Crystal & Space group & Theory & Volume per atom [Å3/atom] \\
\hline
YMnFe4 & F-43m & DFT (r2SCAN) & 14.9 \\